DFT results

At the RPBE-D3//r2SCAN+rVV10 level, Ti(NMe2)4 adsorbed on hydroxylated bixbyite Y2O3(111), with 3.1 bridging OH per nm² (intact molecule, surface coverage 0.52 nm^-2) (remark: not checked against measurements) shows an adsorbate binding energy Eb (more negative = stronger binding) of -1.35 eV. At the PBEsol level, wurtzite Al0.75Sc0.25N with Be on 2.08% of the cation sites and O on 2.08% of the anion sites (stress-free, one quasi-random Al35Sc12BeN47O cell) (remark: the same calculation in HSE06 missed its lab check) shows a calculated energy gap (counting any defect levels) of 3.42 eV. At the r2SCAN+rVV10 level, the band of the skeletal bend at Hf bonded to F and six O (mixed with the skeletal bend at W bonded to five F and two O; Hf-O stretch of OH bonded to two Hf; the 3rd highest in wavenumber of 4 such; 2 modes per cell) at the reacting site after the step O-H* + WF6 → O-WF5* + HF on hydroxylated monoclinic HfO2(-111) slab carrying 2.3 bridging and 2.3 terminal OH groups per square nanometer (lateral cell size 1.3 nm²) (remark: such values missed their lab check in r2SCAN+rVV10; the product may have lower forms; less sure, as it couples to atoms that were held) shows an intensity-weighted mean harmonic frequency of 496 cm^-1 and a harmonic freq. (deuterated, H → D) of 484 cm^-1. According to DD-RSH-CAM, an Al-on-Zr substitution (Al_Zr) in HfZrO4 (space group Cmmm) (remark: this method missed its lab check) has a maximum stable charge state of 3 e and a lowest thermodynamically stable charge state of -1 e.